Q: What does DFT (PBE) give for N3TaTiZr (space group P-3m1, No. 164) (ordering with P-3m1 symmetry, 33% of pairs unlike)?
A: The near-Fermi-level density of states (DOS, window half-width ≈ 0.4 eV) is 0.398 states/eV per atom.

Task: estimate the DFT (PBE) result for Mn3Sn5Tm2 (space group Cmc2_1, No. 36).
Answer: atomic volume 22 Å^3/atom

Q: What does DFT (PBEsol) give for Al4NP3 (space group P-43m, No. 215)?
A: The C44 is 70.19 GPa, the νH is 0.277, the empirical Vickers hardness estimate is 8.260 GPa, the polycrystalline P-wave velocity is 8.305 km s⁻¹, the transverse sound velocity vt of the polycrystalline aggregate is 4.616 km s⁻¹ and the θD from the mean sound velocity is 591.0 K.

Task: estimate the DFT (PBEsol) result for an ultrathin sheet of GaTe (at the lattice parameters of GaSe).
Answer: directional harmonic mean hole mass ⟨1/mh*⟩⁻¹ 0.168 m0

Q: What does r2SCAN meta-GGA give for GeSi2Sn (space group P3m1, No. 156) (biaxial ε∥ = +1.6%, (11-20) plane)?
A: The lattice strain Δd/d0 of the (11-20) planes is -1.142 %.

Q: What does MACE-MPA-0+D3(BJ) (machine-learned potential) give for O6PbSrTi2 (space group Fm-3m, No. 225)?
A: The bulk modulus K is 182 GPa.

Task: estimate the PBE+D3(BJ) result for Pt3S2Se4 (space group C2/m) (-1.6% biaxial strain in the (001) plane).
Answer: lattice constant a 6.314 Å, unit cell dimension b 10.94 Å, lattice parameter c 4.956 Å, theoretical density 9.366 g/cm3, average nearest-neighbor distance ⟨dNN⟩ 2.445 Å and min. S–1NN distance 2.398 Å

Q: What does DFT (PBE) give for IInS4Ti2 (space group P4/mmm, No. 123)?
A: The lowest zone-center optical phonon frequency (negative if imaginary) is -93.51 cm^-1.

Task: estimate the PBE+D4 result for Al2NAs (space group P3m1).
Answer: atomic volume 14 Å^3/atom

Task: estimate the GFN1-xTB (tight binding) result for O8Ti3Zr (space group C2/m, No. 12) (at 12 gigapascals).
Answer: theoretical Eg (direct) 1.462 eV

Q: What does DFT (PBEsol) give for AsBInP (space group Pmn2_1, No. 31)?
A: The atomic volume is 19 Å^3/atom.

Q: What does rev-vdW-DF2 give for Cl4FeNi (space group C2/m, No. 12) ([010] axis strained uniaxially by -0.8%)?
A: The magnetic moment is 1.0 μ_B/atom.

Q: What does DFT (PBE) give for Al3N8Sc5 (space group Pm, No. 6) (biaxial ε∥ = -2.4%, (001) plane)?
A: The lattice constant a is 5.232 Å, the unit cell dimension b is 3.015 Å, the lattice parameter c is 10.30 Å, the theoretical density is 4.331 g/cm3, the average nearest-neighbor distance ⟨dNN⟩ is 2.115 Å and the min. Al–1NN distance is 2.025 Å.

Task: estimate the GW (G0W0 from PBE) result for AlGaN2 (space group P3m1, No. 156) (biaxial ε∥ = -1%, (0001) plane).
Answer: theoretical bandgap energy 3.9 eV

Q: What does DFT (PBE) give for Ge4Mo3Si4V (space group Imm2, No. 44)?
A: The atomic volume is 14 Å^3/atom.

Q: What does TPSS give for HMo (space group P4_2/mmc, No. 131) (at the lattice parameters of TiH)?
A: The theoretical bandgap energy is 0.0 eV.

Task: estimate the DFT (PBE) result for Mo3RuNi2Si3 (space group P3m1) (+0.5% biaxial strain in the (0001) plane).
Answer: near-Fermi-level density of states (DOS, window half-width ≈ 0.2 eV) 0.298 states/eV per atom, E(ε) − E(0) 0.671 meV per atom and ⟨σ∥⟩ (tension positive) 1.631 GPa

Task: estimate the DFT (PBEsol) result for Ba2O9SrTi3 (space group Cmmm, No. 65) (under biaxial strain of +1% in the (001) plane, other dimensions fixed).
Answer: theoretical bandgap energy 1.8 eV

Q: What does PET-MAD-S 1.6+D3(BJ) (machine-learned potential) give for Ga3In5S2Se6 (space group P3m1, No. 156) ([0001] axis strained uniaxially by +0.8%)?
A: The atomic volume is 27 Å^3/atom.

Task: estimate the PBE+D3(BJ) result for MgCd2Zn3O6 (space group P3m1) (-1% biaxial strain in the (0001) plane) (remark: doubtful: the gap is so narrow that the bands may be inverted).
Answer: conduction-band effective mass 0.12 m0

Q: What does DFT (PBEsol) give for rutile O2V (biaxial ε∥ = -1.2%, (110) plane)?
A: The magnetic moment is 0.3 μ_B/atom.

Q: What does RPBE give for an ultrathin sheet of BiSbSe2Te (uniaxial strain εxx = +1%, x ∥ shortest lattice vector)?
A: The EA is 4.4 eV.

Q: What does PET-MAD-S 1.6 (machine-learned potential) give for Re3S4Te4Ti (space group R3m, No. 160)?
A: The arithmetic mean of the Voigt and Reuss shear moduli is 25.87 GPa, the VRH Young's modulus is 68.03 GPa, the C11 is 119.5 GPa, the C12 is 58.53 GPa, the C13 is 31.53 GPa and the C33 is 85.38 GPa.

Q: What does DFT (PBEsol) give for LaSb2 (space group Cmce) (remark: doubtful)?
A: The near-Fermi-level density of states (DOS, window half-width ≈ 0.4 eV) is 0.398 states/eV per atom.